Calculated properties

Calculations on a (100) film of CuNiO2 (about 7 Å thick (on the ordered crystal's own axes), with Ag for the outermost Cu) with PBEsol yield a ⟨dNN⟩ of 1.969 Å, a thickness t measured between outermost atomic centres of 6.922 Å and a shortest interatomic distance between a substituted site and the remainder of the film of 2.402 Å. With HSE06, we obtain for a (010) slab of TeSe [P212121] (16.4 Å film) a calculated band gap of 0.00 eV. Experimentally, bulk Se0.5Te0.5 (alloy, P3121) has an optical gap of 0.75 eV (approximate, nominal composition, optical absorption). With r²SCAN, we obtain for a neutral platinum monovacancy (next to 10 Pt and 2 Rh) in Pt7Rh2 [P-31m] (27-atom cell, Rh-rich) a formation enthalpy of 0.70 eV. Calculations on Ca3PBr3 [Pm-3m] with PBEsol yield a me* of 0.39 mₑ.